Simulation summary

Compound; Symmetry; Functional; Highest magnetic moment on any atom [μB]; μ_0M [T]; Magnitude of the spin polarization at the Fermi level [%]; Energetic preference for ferromagnetism over the lowest-lying alternative ordering [meV per magnetic atom]
TiCoNi2; P4/mmm; DFT (r2SCAN); 0.95; 0.22; 87; 58